Calculated properties

Ba₂O₆PbTl (No. 225), wavelength: 633, thickness: 200 by DFT (PBEsol) → yellowness b* -4, chroma C* 9, share of sunlight that a flat surface absorbs 67 %, transmittance of daylight through a film 200 nm thick 7 %, width of the hyperbolic range of photon energy 0.00 eV, contrast of the reflectance between polarisations at 633 nm 0 points
AgAl₃La (No. 107) by phonons alone in r2SCAN, at 300 K → mean free path of electrons at 300 K in r2SCAN 13.4 nm
SrTl2Bi (P4/mmm) by r2SCAN meta-GGA → calculated band gap 0.00 eV
LiLuRh₂ (No. 225), wavelength: 633, thickness: 10 by PBEsol, for the best-conducting or the mean polarisation → energy of the lowest plasmon for the best-conducting or the mean polarisation 11.11 eV
β-GaS (No. 194) by r2SCAN with independent particles and vdW-DF-cx's gap, where absorption reaches 1 per μm (remark: by direct transitions alone, 0.52 eV above the indirect gap) → photon energy at which absorption reaches 1 per μm 2.10 eV
CaCd₂O₆Te (No. 14) by r2SCAN meta-GGA → density-of-states mass of the electrons 0.30 mₑ, electron mass in the lightest direction 0.30 mₑ, electron mass in the heaviest direction 0.31 mₑ, electrons' distance to the next band at their edge 2.14 eV, density-of-states mass of the holes 17.20 mₑ, hole mass in the lightest direction 6.44 mₑ
K3Cu3P2 (R-3m) by an optimally tuned hybrid (PBE-based, with a spin-orbit correction) → calculated excess of the least direct gap over the band gap, by the optimally tuned hybrid 0.03 eV
Ag₂GeS₃ (No. 36) by r2SCAN+rVV10 → magnetic moment 0.00 μB/atom